Simulation summary

HSE06+D3(BJ) gives a neutral Se vacancy (site 3 of 3) in WSe6ICl6 in P-1 (28-atom cell) (remark: doubtful: the run may have ended in a false, metastable or unconverged electronic or spin state) an average DOS within approximately ±0.4 eV of the Fermi level of 0.316 states/eV per atom.

r2SCAN meta-GGA gives Ni5PdC2 in C2 an average DOS within approximately ±0.4 eV of the Fermi level of 0.550 states/eV per atom and an energy relative to the composition-weighted average of Ni3C and Pd3C in their R-3c forms of 33.25 meV/atom.

HSE06 hybrid DFT gives neutral antisite Y on the Ni sublattice (YNi) (next to 12 Ni, 1 Si and 1 Y) in YNi11Si in C2/m (simulation box of 26 atoms) an average DOS within approximately ±0.4 eV of the Fermi level of 0.295 states/eV per atom, a spin polarization near the Fermi level of -7.13 %, a net spin magnetization integrated over the cell of 12.4 Bohr magnetons and a maximum site-projected spin moment of 0.963 Bohr magnetons.

HSE06 hybrid DFT gives Se substituting for S in AgCu2TiS4 in I-42m (1 in 16) an average DOS within approximately ±0.4 eV of the Fermi level of 0.537 states/eV per atom.

DFT (PBEsol) gives SrPt2B in P3_212 an average DOS within approximately ±0.4 eV of the Fermi level of 0.362 states/eV per atom.

r2SCAN meta-GGA gives Na on the Mn site (NaMn) (next to 3 Al and 9 Mn) in rhombohedral Mn5Al8 (1/10 substitution) an average DOS within approximately ±0.4 eV of the Fermi level of 0.499 states/eV per atom, a spin polarization near the Fermi level of -32.21 % and a maximum site-projected spin moment of 3.294 Bohr magnetons.

rev-vdW-DF2 gives Hf on the Ta site (HfTa) (site 1 of 2) in ordered Ta2W2.5Mo0.5 in P4/mmm (1/16 substitution) an average DOS within approximately ±0.4 eV of the Fermi level of 0.632 states/eV per atom.

SOGGA gives BaVNiAsP in C222_1 an average DOS within approximately ±0.4 eV of the Fermi level of 0.555 states/eV per atom, a spin polarization near the Fermi level of 35.94 % and a maximum site-projected spin moment of 1.063 Bohr magnetons.